We ran r2SCAN on Pd$_2$Cu$_3$Hg$_4$In (P4/mmm, No. 123) and found that its volume is 17 Å³ per atom. When LuRuC (P42/mmc) is calculated with r²SCAN+rVV10, from the Fermi surface, the mean plasma frequency is 4.92 eV.